{"compound": "intermetallic Y₄CuGa₁₂", "space_group": "Im3̄m, no. 229", "method": "r2SCAN, for the best-conducting or the mean polarisation", "energy of the lowest plasmon for the best-conducting or the mean polarisation [eV]": 14.26}
{"compound": "CaY5P2S4", "space_group": "P-3m1", "method": "r2SCAN, for the best-conducting or the mean polarisation", "energy of the lowest plasmon for the best-conducting or the mean polarisation [eV]": 1.94}